compound & case & theory & ZPE contribution to the surface reaction barrier E$_{a}$, referenced to the adsorbed reactant [eV] & zero-point energy correction to the transition-state energy relative to the separated reactants [eV] & zero-point energy correction to the adsorption energy before reaction [eV] & ZPE contribution to the overall reaction energy, with reactants and products both at infinite separation [eV] \\
\hline
Si(100)-(2×1) with H-Si-Si-H surface dimers & reaction Si-H* + ZrCl4 → Si-ZrCl3* + HCl (ligand exchange on a hydrogen-ended surface), slab model with a 1.18 nm² lateral cell & r2SCAN+rVV10 & -0.06 & -0.05 & 0.01 & -0.05 \\